Simulation summary

NiLaSrH5 (P21/m) was studied in r²SCAN, where its net magnetization equals 0.00 μB/atom.

Sc2SeS2 (Immm) was studied in evGW0, where its calculated E_g equals 2.78 eV.

As measured, InS (orthorhombic, Pnnm) has a density of 5.2 g/cm³ (298 K). InS (indium monosulfide) (P63/mmc) was studied in r2SCAN+rVV10, where its density ρ equals 4.64 g/cm³, its formation energy with respect to competing phases equals 15 meV per atom and its cohesive energy (E_coh) equals 3.55 eV/atom.

perovskite NiCaH3 was studied in phonons alone in PBEsol, at 300 K, where its electron mean free path λ (300 K) equals 55.5 nm.

Ni2SeO3Cl2 (Pnma) was studied in r2SCAN+U, where its atomic volume equals 15.0 A^3/atom.

Within r²SCAN, NaC6 (P6/mmm) is found to have a B_0 of 128 GPa.

Pt2PdZr (Cmcm) was studied in r²SCAN, where its resistivity ρ at 300 K equals 15.6 μΩ-cm.

Within r²SCAN, CuSbTe2 (copper antimony ditelluride) (P63mc) is found to have a net magnetization of 0.00 μB/atom.

Within r²SCAN, Ba3Tm2Lu2O9 (R3) (remark: 4f moments left out) is found to have a net magnetization of 0.00 μB/atom.

Nb2Ba4RaO9 (I4mm) (spin-orbit: if heavy) was studied in the Boltzmann equation for a metal (on r2SCAN's electron-phonon coupling, with PBEsol's spin-orbit correction), where its phonon-limited electrical resistivity at 300 K (r2SCAN, including any spin-orbit correction) equals 31.18 μΩ-cm, its phonon contribution to the resistivity at T = 300 K along the best-conducting axis equals 20.81 μΩ-cm, its maximum-to-minimum directional resistivity ratio equals 494.75, its r2SCAN electron mean free path at 300 K, including any spin-orbit correction equals 11.4 nm, its r2SCAN Drude scattering time τ of electrons at 300 K, including any SOC correction equals 21.2 fs and its ρ(300 K) for 8 nm × 8 nm wire (r2SCAN, SOC-corrected where applicable) equals 33.0 μΩ-cm.

LaY3Rh3PtSbTe3 (R3m) was studied in strained cells' stresses (r2SCAN+rVV10), where its longitudinal elastic modulus (AMSET input) equals 164 GPa.

The (001) face of Ag3Pd2Hf (P4/mmm) was studied in GGA-PBEsol, where its work function equals 3.97 eV.

Ir5Tl3Te10 (C2/m) was studied in r²SCAN, where its E_form equals -0.28 eV/atom.

Lu5In5Te8Se2 (R3m) was studied in r²SCAN, where its density ρ equals 6.83 g/cm³, its formation energy with respect to competing phases equals 50 meV per atom and its cohesive energy (E_coh) equals 3.97 eV/atom.

KAsS2 (R-3) was studied in Boltzmann equation in r2SCAN+rVV10, where its r2SCAN+vdW average phonon linewidth-to-frequency ratio at 300 K equals 9.1 %.

NiCaO3 (Cmcm) was studied in r²SCAN, where its E_form equals -1.84 eV/atom.